DFT results

r2SCAN+rVV10 gives the (210) face of Li3TlTiSe4 (lithium thallium titanium selenide) (#62) a surface energy of 0.36 J/m2.
HSE06 predicts that SrSn3O4 (strontium tin oxide) (#190) has a calculated band gap of 2.39 eV.
r²SCAN gives SrAl2SiC (Cmcm) an energy of formation of -0.05 eV/atom.
r2SCAN+rVV10 gives Cs2AgLuCl6 (cesium silver lutetium chloride) (#225) a hole self-trapping energy of 0.58 eV and a depth of the self-trapped hole's level of 1.41 eV.
the study of a defect (r2SCAN, against HSE06's band edges) predicts that interstitial Na in Mg2AlO2N (I4/mmm) has a defect's formation energy in mid-gap, under the growth that favours it of 7.89 eV and a mid-gap cost of interstitial Na from its element of 7.89 eV.
r²SCAN predicts that the (112) face of CuMnS2 (copper manganese sulfide) (#8) has a surface energy of 0.46 J/m2.
r²SCAN predicts that Al2TiO5 (aluminum titanium oxide) (#12) has an energy of formation of -3.28 eV/atom. Experimentally, Al2TiO5 (Cmcm) has a formation enthalpy of -2607 kJ/mol (298 K).
a thermal average over PBEsol's bands (fitted to HSE06's) gives Si3P4 (I-42m) (carriers: electrons) an electrons' conductivity mass on HSE06's bands of 0.593 mₑ.
r2SCAN+rVV10 gives Bi3Mg2Br4 (bismuth magnesium bromide) (#143) a calculated band gap of 0.00 eV.
HSE06 predicts that BaGeAs2 (I-42d) has a calculated least direct gap of 1.13 eV and a calculated band gap with spin-orbit coupling of 0.58 eV.
HSE06 gives La3ThW6O24 (lanthanum thorium tungsten oxide) (#1) (treated as non-magnetic) an energy of formation of -2.68 eV/atom.
a search for surface states (r2SCAN) gives Be4FH3O19P4Sr4 (#1) (remark: may differ on a face or cut of like energy) a calculated part of the gap that surface states fill of 1.28 eV, a calculated reach of filled surface states into the gap of 0.62 eV and a calculated reach of empty surface states into the gap of 0.66 eV.
r2SCAN+rVV10 predicts that As4Ca8Cd3MgTe6 (#156) has a shear modulus of 31 GPa and a Young's modulus of 76 GPa.
HSE06 predicts that BCdNO (#167) has a calculated band gap of 3.51 eV.
r²SCAN gives Co2Ni5In intermetallic (#139) an energy of formation of 0.00 eV/atom.
PBEsol predicts that MnCo (P4/mmm) has a calculated band gap of 0.00 eV.
r2SCAN+rVV10 gives BiInO2F2 (P2/c) a shear modulus of 43 GPa and a Young's modulus of 114 GPa.
r²SCAN predicts that the (013) surface of Y2RuIr (Pmma) has a surface energy of 1.38 J/m2.
r²SCAN gives ClN47W24 (021) (#5) a surface energy of 1.38 J/m2.
PBEsol gives ordered Hf0.25Zr0.75C (#221) a net moment of 0.00 μB/atom.
r²SCAN gives W9Au3C8 (P-6m2) a net moment of 0.00 μB/atom.
r2SCAN+rVV10 predicts that Li2TaNbO4 (Pmma) has a volume of 9.4 Å³/atom.
r²SCAN gives Pd2Au10Sn3 (Cm) an energy of formation of -0.09 eV/atom.
r²SCAN gives TmNi2P2 (thulium nickel phosphide) (#139) a density of 8.54 g/cm³ and a states at Fermi level of 0.28 per eV per atom.
r²SCAN gives Hf5Pb2B8 (hafnium lead boride) (#166) a density of 11.68 g/cm³, a cohesive energy of 6.63 eV/atom and a states at Fermi level of 0.271 per eV per atom.
a learned potential, on a structure that the potential relaxed and DFT didn't predicts that Y5Ru3 intermetallic (#63) has a volume by a learned potential, on a structure that it relaxed and DFT didn't of 23.77 Å³ per atom, a formation energy by a learned potential, on a structure that it relaxed and DFT didn't of -0.250 eV per atom and an energy above rivals by a learned potential, on a structure that it relaxed and DFT didn't of 66 meV per atom.
r²SCAN gives Sr4La3Pd17 intermetallic (#215) a density of 9.06 g/cm³, an energy above competing phases of 59 meV/atom, a cohesive energy of 4.38 eV/atom and a states at Fermi level of 0.40 per eV per atom.
HSE06 gives Na8Al6HSi6O26Br (P1) a calculated least direct gap of 4.85 eV and a calculated band gap with spin-orbit coupling of 4.85 eV.
the study of a defect (r2SCAN, against HSE06's band edges, with one trapped carrier's self-interaction removed) gives a Li-for-Mg substitution in wurtzite MgTe (#186) a defect's formation energy in mid-gap, under the growth that favours it of 0.06 eV.
r2SCAN+rVV10 predicts that KRhSb (potassium rhodium antimonide) (#129) has a shear modulus of 15 GPa and a Young's modulus of 35 GPa.
r2SCAN+rVV10 gives LuBiO4 (lutetium bismuth oxide) (#65) a density of 9.01 g/cm³, an energy above competing phases of 43 meV/atom and a cohesive energy of 5.30 eV/atom.
the study of a defect in DD-RSH-CAM (with r2SCAN's lattice and size correction) gives the H interstitial in InI (indium iodide) (#63) a formation energy of interstitial H⁺ at the valence-band top, from H2 gas, by DD-RSH-CAM of 0.82 eV.